Computed values

a regular Si-O bond near the interface of amorphous SiO2 on amorphous InGaZnO4 (model 2), 2.1 Å into the amorphous SiO2 from interface 1, total charge 0, reaction: Si-O + a free H atom → Si• + H-O / LC-ωPBE (remark: one path at one site in one model; an end point may not be fully relaxed; the path dips below its end; not checked against measurements) / energy of the final state relative to the neutral site alone and a free H atom 0.55 eV